DFT results

DFT-PBE run on ScTa3Rh4 (space group P4/mmm) finished: density = 12.86 g/cm³, cohesive energy = 6.94 eV/atom, states at Fermi level = 0.74 per eV per atom
DFT-r2SCAN run on CsHSO₄ (space group P1, No. 1) finished: density = 3.34 g/cm³; vs experimental value: CsHSO4 (P21/c): density 3.35 g/cm³
DFT-r2SCAN run on Mg₃BiN (space group Pm3̄m, No. 221) finished: density = 5.79 g/cm³, cohesive energy = 3.08 eV/atom
DFT-PBEsol run on Tl2Hg3S4 (space group C2/c) finished: density = 8.36 g/cm³